Simulation summary

Within r2SCAN+rVV10, the band of the O-H stretch of OH bonded to Si (one mode per cell) at the reacting site after the step O-SiMe3* + BCl3 → O-BCl2* + SiMe3Cl (earlier: SiMe3(NMe2) binds at O-H and loses NMe2 as HNMe2) on OH-terminated α-cristobalite SiO2(101) with 4.9 single Si-OH groups per nm² (in-plane cell area of 1.6 nm²) (remark: not checked against measurements; the product may have lower forms) is found to have an infrared intensity I⊥ (per cell, field perpendicular to the surface plane) of 9.0 km/mol.